First-principles data

- reaction MoCp2* → Mo(Cp)* + (Cp)* on Mo(111): harmonic transition-state theory on r2SCAN+rVV10//rev-vdW-DF2 (remark: the same calculation in rev-vdW-DF2 missed its lab check on barriers) log10 of the forward rate constant in s⁻¹ at 200 °C 8.3, log10 of the forward rate constant in s⁻¹ at 300 °C 9.1, log10 of the forward rate constant in s⁻¹ at 400 °C 9.7, log10 of the reverse rate coefficient in s⁻¹ per surface site at 300 °C, for unit coverages of the reacting species 3.3
- dissociation of BOC(CH<sub>3</sub>)(CHC(CH<sub>3</sub>)(O))* into acac* and B* on Ru(0001), acac: acetylacetonate: harmonic transition-state theory on RPBE//rev-vdW-DF2 log10 of the forward rate constant in s⁻¹ at 200 °C 0.1, log10 of the forward rate constant in s⁻¹ at 300 °C 2.4, log10 of the forward rate constant in s⁻¹ at 400 °C 4.0, log10 of the reverse rate coefficient in s⁻¹ per surface site at 300 °C, for unit coverages of the reacting species 8.3
- detachment of CH<sub>3</sub>C(O)CHC(CH<sub>2</sub>)O from the Rh adatom of Rh(CH<sub>3</sub>C(O)CHC(CH<sub>2</sub>)O)* on Rh(111), with CH<sub>3</sub>C(O)CHC(CH<sub>2</sub>)O remaining on the surface: harmonic transition-state theory on RPBE//rev-vdW-DF2 log10 of the forward rate constant in s⁻¹ at 200 °C 4.7, log10 of the forward rate constant in s⁻¹ at 300 °C 6.2, log10 of the forward rate constant in s⁻¹ at 400 °C 7.2, log10 of the reverse rate coefficient in s⁻¹ per surface site at 300 °C, for unit coverages of the reacting species 9.6